Li$_{2}$YAlGe$_{2}$ [Pmc2$_{1}$, No. 26] by DFT (r2SCAN) -> cell volume per atom 19.4 A^3/atom
YbMgNiH$_{4}$ [P2$_{1}$3, No. 198] by DFT (r2SCAN) -> electron effective mass for density of states calculations 5.5 m_0, effective density of states in the conduction band at 300 K 3.3e+20 cm^-3, E$_{CB2}$ − E$_{CB1}$ 0.00 eV, energy separation ΔE to the next valence band 0.00 eV
Ag(HF$_{2}$)$_{2}$ [Fddd, No. 70] by r²SCAN+rVV10 shifted to the HSE06 gap -> refractive index n$_{a}$ at 589 nm 2.10, RI at 589 nm (along b) 1.45, refractive index n in the crystallographic c direction at λ = 589 nm 1.65
ScAuGe [F$\bar{4}$3m, No. 216] by DFT (r2SCAN) -> average Bader volume per Sc atom 11.3 Å3, average Bader volume per Au atom 26.7 Å3, average Bader volume per Ge atom 22.5 Å3